Calculated properties

compound & space group & case & measured & functional & remark & result \\
\hline
Al$_{2}$InN$_{3}$ & Cc & neutral nitrogen vacancy defect (site 2 of 3), 36-atom cell, from the pure elements & - & PET-OMat-S (machine-learned potential) & - & formation energy 3.28 eV \\
Tl$_{3}$Cs$_{2}$I$_{4}$Br & C2/m & - & - & PET-MAD-S 1.6+D3(BJ) (machine-learned potential) & - & volume 46.2 Å³ per atom \\
Cu$_{4}$AgU & F$\bar{4}$3m & tantalum substitutional on uranium, 1 in 4 & - & DFT-r2SCAN & not the ground state; doubtful: the cells may be in different spin or electronic states, so their differences needn't come from the stated change & substitution energy 0.03 eV \\
Ag$_{3}$NO$_{3}$Se & R3c & antimony substitutional on selenium, 1 in 4 & - & DFT (LDA) & doubtful: it includes the strain energy of another functional's geometry & substitution energy -0.80 eV \\
Sr2Pd2In3 & C2/m & (001) surface, 13.9 Å film & - & DFT-HSE06 & - & theoretical band gap 0.00 eV \\
ZnSr$_{4}$(1 0 1) & I4/m & 14.9 Å film & - & DFT-r2SCAN & - & work function 2.51 eV \\
Co$_{6}$Fe$_{4}$MnGe & Imm2 & - & - & DFT-r2SCAN & - & volume 11.6 Å³ per atom \\
GaZnFe$_{4}$ & C2/m & - & - & SevenNet-0 (machine-learned potential) & - & volume 12.3 Å³ per atom \\
In$_{2}$Pt & Fm$\bar{3}$m & antimony substitutional on platinum, 1 in 8 & - & DFT-PBEsol & - & substitution energy 1.40 eV \\
Mn$_{2}$CrSrF$_{8}$(0 1 0) & Cmmm & 11.1 Å film & - & DFT-PBEsol & not the ground state & surface energy 0.29 J/m² \\
HgZnO2 & I-42d & Ag substituting for Hg, 1 in 8 & - & DFT-r2SCAN & - & substitution energy 0.91 eV \\
V4ZnC2S & P-6m2 & neutral Zn-on-C antisite, 32-atom cell & - & DFT-PBEsol & - & density of states within about 0.4 eV of the Fermi level 0.630 states/eV per atom \\
HgGeTe & P3m1 & - & - & HSEsol & - & density of states within about 0.4 eV of the Fermi level 0.210 states/eV per atom \\
ScGa3Al3N7 & Cm & Ge substituting for Al (site 2 of 3), 1 in 9 & - & DFT (LDA) & - & theoretical widest gap near the Fermi level 2.587 eV; theoretical gap between filled and empty levels 0.000 eV \\
tetragonal InAgS$_{2}$ & - & sodium substitutional on silver, 10% Na & undoped InAgS2 (chalcopyrite, I-42d): band gap = 1.9 eV (298 K, low-temperature form) & DFT-HSE06 & - & theoretical widest gap near the Fermi level 1.625 eV; theoretical gap between filled and empty levels 1.625 eV \\
Au2Sn2Sb & Cmc21 & (010) surface, 6.3 Å film & - & DFT-HSE06 & - & theoretical band gap 0.00 eV \\
VWTa$_{2}$S$_{8}$ & P$\bar{6}$m2 & phosphorus substitutional on sulfur (site 4 of 4), 1 in 24 & - & r2SCAN-L & - & density of states within about 0.4 eV of the Fermi level 0.439 states/eV per atom; largest spin moment on one atom 0.981 μB \\
ZrFe5Ga7 & C2 & neutral Ga vacancy (next to 6 Fe, 7 Ga and 1 Zr), 26-atom cell & - & DFT-PBEsol & doubtful: it relaxed to a cell whose proportions differ from the given one's by over 8% & density of states within about 0.4 eV of the Fermi level 0.617 states/eV per atom; spin polarisation near the Fermi level -21.91 %; net spin moment of the cell 15.28 μB; largest spin moment on one atom 1.979 μB \\
ZnMgSe$_{2}$(1 0 0) & Pmn2$_{1}$ & 10.2 Å film & - & HSEsol & - & ionization energy 6.58 eV \\
Au$_{15}$Pt & P$\bar{6}$m2 & zinc substitutional on gold (site 2 of 5), 2.22% Zn & - & DFT-r2SCAN & - & lattice constant a 5.760 Å; lattice constant c 9.660 Å; mean distance from the doped site to its 12 nearest neighbours 2.865 Å; change in volume per atom -0.453 % \\
Nb$_{4}$GeC$_{2}$Sb & P$\bar{6}$m2 & neutral interstitial antimony, 32-atom cell, from the pure elements & - & MACE-MPA-0 (machine-learned potential) & - & formation energy 3.29 eV \\
In7GaSe4S4 & P3m1 & - & - & SG4 & - & theoretical widest gap near the Fermi level 0.579 eV; theoretical gap between filled and empty levels 0.579 eV \\
SnW$_{2}$S$_{4}$Se$_{2}$ & P1 & - & - & rev-vdW-DF2 & - & lattice constant a 3.339 Å; lattice constant b 6.470 Å; lattice constant c 9.207 Å; density 6.910 g/cm³; mean distance to the nearest neighbour 2.471 Å; mean distance from S to its 3 nearest neighbours 2.517 Å \\
RuRh5Al6 & Immm & (001) surface, 12.6 Å film & - & DFT-HSE06 & - & theoretical band gap 0.00 eV \\
InPt & Pm$\bar{3}$m & - & - & DFT-HSE06 & - & bulk modulus 160 GPa \\
Mo$_{3}$Ti$_{4}$ & Cm & - & - & PET-MAD-S 1.6 (machine-learned potential) & without LO-TO splitting & highest zone-center phonon 265 cm⁻¹ \\
CrV$_{3}$Se$_{8}$ & R$\bar{3}$m & ultrathin sheet, 2 layers & - & HSE03 & - & theoretical band gap 0.00 eV \\
CaMnAsH & P4/nmm & (100) surface, 3.8 Å film & - & DFT-r2SCAN & - & surface energy 0.89 J/m² \\
BaHOBr & Pnma & (010) surface, 8.6 Å film & - & DFT-HSE06 & - & surface energy 0.23 J/m² \\
Ir$_{5}$Ta & Cmmm & - & - & BLYP & - & density of states within about 0.2 eV of the Fermi level 0.605 states/eV per atom \\
TiZrSi$_{2}$O$_{8}$ & Cm & tantalum substitutional on titanium, 1 in 4 & - & r2SCAN+D3(BJ)-ATM & - & net spin moment of the cell 1 μB; largest spin moment on one atom 0.479 μB \\
NbRu3 & - & (0001) film, about 9 Å thick, with Co for the outermost Ru & - & DFT-r2SCAN & - & magnetic moment 0.64 μB per atom \\